At the rev-vdW-DF2 level, solid Mn(C2H12B2N)2 (C2H12B2N has SMILES [BH3-][N+]([BH3-])(C)C) (molecular crystal, space group I-42d, 4 formula units per primitive cell) (remark: this method missed its lab check on differences between like compounds; this functional's sublimation energies depend on the pseudopotentials) shows an electronic sublimation energy (no vibrational corrections) of 99.6 kJ/mol, a solid-to-gas enthalpy change at 298 K of 95.6 kJ/mol, an intermolecular cohesive energy (molecules fixed in their crystal conformation) of 100.7 kJ/mol and a ΔE_intra (crystal conformation → relaxed gas-phase conformation) of -1.1 kJ/mol.

According to r2SCAN+rVV10//rev-vdW-DF2, solid Mn(C6H5O)(CO)3 (C6H5O has SMILES [O-]C=C1C=CC=C1) (molecular crystal, space group P21/c, 4 formula units per primitive cell) (remark: the same calculation in rev-vdW-DF2 missed its lab check on differences between like compounds) has an electronic sublimation energy (no vibrational corrections) of 110.3 kJ/mol and a solid-to-gas enthalpy change at 298 K of 104.3 kJ/mol.

According to r2SCAN-D4//rev-vdW-DF2, solid Fe2(C4H8S2)(CO)6 (C4H8S2 has SMILES CCC([S-])C[S-]) (molecular crystal, space group P-1, 4 formula units per primitive cell, an ordered model of a disordered crystal) (remark: the same calculation in rev-vdW-DF2 missed its lab check on differences between like compounds) has an electronic sublimation energy (no vibrational corrections) of 97.0 kJ/mol, a ΔH_sub(298 K) estimated as ΔE_static − 2RT of 92.0 kJ/mol and a static sublimation energy (D4 dispersion term only) of 64.5 kJ/mol.

At the r2SCAN-D4//rev-vdW-DF2 level, the sublimation 1/2 Al2(C12H26N2O2)2(Me)2(s) → AlC13H29N2O2(g) (C12H26N2O2 has SMILES CN(C)CCN(CC(C)(C)[O-])CC(C)(C)[O-]) (molecular crystal, space group P21/c, 2 formula units per primitive cell) (remark: the same calculation in rev-vdW-DF2 missed its lab check on differences between like compounds) shows an electronic sublimation energy (no vibrational corrections) of 151.3 kJ/mol and a ΔH_sub(298 K) estimated as ΔE_static − 2RT of 146.3 kJ/mol.

At the r2SCAN-D4//rev-vdW-DF2 level, the sublimation 1/2 Ga2(NHtBu)2(NMe2)4(s) → GaC8H22N3(g) (molecular crystal, space group P21/c, 2 formula units per primitive cell, hypothetical packing copied from the Al analogue) (remark: the same calculation in rev-vdW-DF2 missed its lab check on differences between like compounds) shows an electronic sublimation energy (no vibrational corrections) of 167.0 kJ/mol and a ΔH_sub(298 K) estimated as ΔE_static − 2RT of 162.1 kJ/mol.

According to rev-vdW-DF2, solid Mg(C11H25N2Si)2 (C11H25N2Si has SMILES CC(C)[N-][Si](C)(C)CN1CCCCC1) (molecular crystal, space group P21/c, 4 formula units per primitive cell) (remark: this method missed its lab check on differences between like compounds; this functional's sublimation energies depend on the pseudopotentials) has an electronic sublimation energy (no vibrational corrections) of 146.7 kJ/mol, a ΔH_sub(298 K) estimated as ΔE_static − 2RT of 141.7 kJ/mol, an intermolecular cohesive energy (molecules fixed in their crystal conformation) of 150.3 kJ/mol and a ΔE_intra (crystal conformation → relaxed gas-phase conformation) of -3.6 kJ/mol.

According to r2SCAN+rVV10//rev-vdW-DF2, the sublimation Zr2(hmds)2(NMe2)4Cl2(s) → Zr2(hmds)2(NMe2)4Cl2(g) (molecular crystal, space group C2/c, 2 formula units per primitive cell) (remark: the same calculation in rev-vdW-DF2 missed its lab check on differences between like compounds) has an electronic sublimation energy (no vibrational corrections) of 172.6 kJ/mol and a ΔH_sub(298 K) estimated as ΔE_static − 2RT of 167.6 kJ/mol.

According to PBE0-D4//rev-vdW-DF2, the sublimation Ti2(dmae)4(C2H4O2)2(s) → Ti2(dmae)4(C2H4O2)2(g) (C2H4O2 has SMILES [O-]CC[O-]) (molecular crystal, space group P-1, 1 formula unit per primitive cell) (remark: the same calculation in rev-vdW-DF2 missed its lab check on differences between like compounds) has an electronic sublimation energy (no vibrational corrections) of 142.5 kJ/mol, a solid-to-gas enthalpy change at 298 K of 137.9 kJ/mol and a static sublimation energy (D4 dispersion term only) of 157.8 kJ/mol.

According to r2SCAN-D4//rev-vdW-DF2, the sublimation 1/2 Al2(C8H18As)2(Et)4(s) → AlAsC12H28(g) (C8H18As has SMILES CC(C)(C)[As-]C(C)(C)C) (molecular crystal, space group P2/c, 2 formula units per primitive cell, hypothetical packing copied from the In analogue) (remark: the same calculation in rev-vdW-DF2 missed its lab check on differences between like compounds) has an electronic sublimation energy (no vibrational corrections) of 176.9 kJ/mol and a ΔH_sub(298 K) estimated as ΔE_static − 2RT of 172.0 kJ/mol.

According to r2SCAN+rVV10//rev-vdW-DF2, the sublimation Ga2(C6H14NO)2(Me)4(s) → Ga2(C6H14NO)2(Me)4(g) (C6H14NO has SMILES CC(C)N([O-])C(C)C) (molecular crystal, space group P-1, 1 formula unit per primitive cell, hypothetical packing copied from the Al analogue) (remark: the same calculation in rev-vdW-DF2 missed its lab check on differences between like compounds) has an electronic sublimation energy (no vibrational corrections) of 131.3 kJ/mol and a solid-to-gas enthalpy change at 298 K of 128.2 kJ/mol.

At the r2SCAN-D4//rev-vdW-DF2 level, solid Zr(C12H28N2Si2)2 (C12H28N2Si2 has SMILES C[Si](C)(C)[N-]C1CCCCC1[N-][Si](C)(C)C) (molecular crystal, space group P31, 3 formula units per primitive cell) (remark: the same calculation in rev-vdW-DF2 missed its lab check on differences between like compounds) shows an electronic sublimation energy (no vibrational corrections) of 125.8 kJ/mol, a ΔH_sub(298 K) estimated as ΔE_static − 2RT of 120.8 kJ/mol and a static sublimation energy (D4 dispersion term only) of 99.1 kJ/mol.

According to rev-vdW-DF2, solid Dy(bipy)(hfac)3 (molecular crystal, space group P21/c, 8 formula units per primitive cell, an ordered model of a disordered crystal) (remark: this method missed its lab check on differences between like compounds; this functional's sublimation energies depend on the pseudopotentials) has an electronic sublimation energy (no vibrational corrections) of 165.6 kJ/mol, a ΔH_sub(298 K) estimated as ΔE_static − 2RT of 160.7 kJ/mol, an intermolecular cohesive energy (molecules fixed in their crystal conformation) of 180.7 kJ/mol and a ΔE_intra (crystal conformation → relaxed gas-phase conformation) of -15.1 kJ/mol.

At the r2SCAN-D4//rev-vdW-DF2 level, solid C6H17BClN (SMILES CC[N+]([BH2-]Cl)(CC)CC) (molecular crystal, space group P21, 2 formula units per primitive cell) (remark: the same calculation in rev-vdW-DF2 missed its lab check on differences between like compounds) shows an electronic sublimation energy (no vibrational corrections) of 93.2 kJ/mol, a solid-to-gas enthalpy change at 298 K of 88.2 kJ/mol and a static sublimation energy (D4 dispersion term only) of 44.1 kJ/mol.

According to r2SCAN-D4//rev-vdW-DF2, solid Mn(C5H5)(C3H2F2)(CO)2 (C3H2F2 has SMILES C=C=C(F)F) (molecular crystal, space group P-1, 2 formula units per primitive cell) (remark: the same calculation in rev-vdW-DF2 missed its lab check on differences between like compounds) has an electronic sublimation energy (no vibrational corrections) of 87.5 kJ/mol, a solid-to-gas enthalpy change at 298 K of 82.4 kJ/mol and a static sublimation energy (D4 dispersion term only) of 48.0 kJ/mol.

According to rev-vdW-DF2, solid C8H20Sb2 (SMILES C[CH2][Sb]([CH2]C)[Sb]([CH2]C)[CH2]C) (molecular crystal, space group P21/c, 4 formula units per primitive cell) (remark: this method missed its lab check on differences between like compounds; the crystal's bond lengths may be wrong, to judge by measurements; the crystal's structure is less sure, from a coarse mesh; this functional's sublimation energies depend on the pseudopotentials) has an electronic sublimation energy (no vibrational corrections) of 112.7 kJ/mol, a solid-to-gas enthalpy change at 298 K of 110.4 kJ/mol, an intermolecular cohesive energy (molecules fixed in their crystal conformation) of 122.7 kJ/mol and a ΔE_intra (crystal conformation → relaxed gas-phase conformation) of -10.1 kJ/mol.

According to PBE0-D4//rev-vdW-DF2, solid FeMn(acac)3(hfac)2 (molecular crystal, space group P-1, 2 formula units per primitive cell, an ordered model of a disordered crystal) (remark: the same calculation in rev-vdW-DF2 missed its lab check on differences between like compounds) has an electronic sublimation energy (no vibrational corrections) of 151.2 kJ/mol, a ΔH_sub(298 K) estimated as ΔE_static − 2RT of 146.3 kJ/mol and a static sublimation energy (D4 dispersion term only) of 163.0 kJ/mol.